Simulation summary

PtNi$_2$Si in I4/mcm / PBEsol / average DOS within approximately ±0.4 eV of the Fermi level 0.538 states/eV per atom / arithmetic mean of the Voigt and Reuss shear moduli 92.13 GPa / polycrystalline Young's modulus (Hill) 244.8 GPa / single-crystal elastic constant C11 381.3 GPa / single-crystal elastic constant C12 156.6 GPa / single-crystal elastic constant C13 172.9 GPa
Ca$_2$YCu$_3$ in P4/mmm / HSE06 (remark: doubtful: it includes the strain energy of another functional's geometry) / ΔH$_f$ -0.09 eV per atom
Cd₄SSeTe₂ in Pmm2 / rVV10 (remark: doubtful: two programs disagree under rVV10) / V/N 26.9 A^3/atom
Zn$_5$SSe$_4$ in R3m, ε$_{biax}$ = +2.4% in the (11$\bar{2}$0) plane / MACE-MPA-0+D3(BJ) (machine-learned potential) / elastic strain energy 9.628 meV atom⁻¹ / mean in-plane stress (negative in compression) 2.854 GPa
Hg$_5$Se$_2$Te$_3$ in I$\bar{4}$m2 / Stillinger-Weber (force field) / arithmetic mean of the Voigt and Reuss shear moduli 15.75 GPa / polycrystalline Young's modulus (Hill) 42.37 GPa / single-crystal elastic constant C11 68.39 GPa / single-crystal elastic constant C12 30.56 GPa / single-crystal elastic constant C13 37.89 GPa / single-crystal elastic constant C33 61.26 GPa
GaPV$_2$O$_8$ in C2/m / HSE06 / ΔH$_f$ -2.10 eV per atom
Sc$_2$PtPd in P4/mmm / TM / average DOS within approximately ±0.2 eV of the Fermi level 0.610 states/eV per atom / mean carrier speed at the Fermi energy 6.325 10⁵ m/s
Mg4SnSe5 in Immm / r²SCAN / conduction-band effective mass 0.32 m_0
Pb$_3$SnS$_4$ in Amm2 / rVV10 / V/N 26.6 A^3/atom
LaNiBi in P63/mmc / PBEsol / bulk modulus 80 GPa
CaSn$_2$Sb in P4/mmm, (001) plane strained biaxially by -4.5%, remaining dimensions unchanged / LDA / min. optical phonon freq. at Γ (imag. as negative) 74.71 1/cm
K2PbSTe in P21/m / r²SCAN / V/N 39.2 A^3/atom
orthorhombic LaGaO$_3$ in Pnma / PBEsol / average bond length from Ga to its 6 closest atoms 1.983 Å
YGaF$_6$ in Fm$\bar{3}$m, ε$_{biax}$ = +1% in the (001) plane / r²SCAN / static dielectric constant ε$_0$ 5.8
L21 MnCu$_2$Sb / r²SCAN / calculated density 8.150 g/cm3 / avg. NN distance r$_{NN}$ 2.719 Å / lattice constant a 6.279 Å / average distance from the Cu site to its 8 nearest neighbors 2.719 Å [measured: a = 6.096 Å (Cu2MnAl type)]
CaZn$_2$SnSi in I$\bar{4}$m2 / SevenNet-0 (machine-learned potential) / V/N 20.9 A^3/atom
Rh$_8$PdPt in P4/m / PBEsol (remark: without LO-TO splitting) / highest phonon wavenumber at q = 0 (without LO–TO splitting) 238 1/cm
Ba$_2$LuFeO$_6$ in Fm$\bar{3}$m / SevenNet-0 (machine-learned potential) (remark: not the ground state) / V/N 14.0 A^3/atom
Sc$_6$Al$_2$BO in Fm$\bar{3}$m / r²SCAN / electron-phonon coupling strength λ 0.116 / conduction-electron mean free path at 300 K 12.74 nm
TaTiC2 in P-6m2 / SOGGA / average DOS within approximately ±0.4 eV of the Fermi level 0.311 states/eV per atom
Mg$_3$STe$_2$ in P$\bar{3}$m1 / HISS / calculated band gap 1.45 eV
Pb$_4$SSe$_2$Te in P2/m, ε$_{biax}$ = +1.6% in the (001) plane / r²SCAN / elastic strain energy 3.325 meV atom⁻¹ / mean in-plane stress (negative in compression) 1.096 GPa
NdCu2Ge2 in I4/mmm / PBEsol (remark: without LO-TO splitting) / highest phonon wavenumber at q = 0 (without LO–TO splitting) 243 1/cm
NbPtCu$_4$ in F$\bar{4}$3m, ε$_{biax}$ = -1.6% in the (110) plane / HSE06 / V/N 12.8 A^3/atom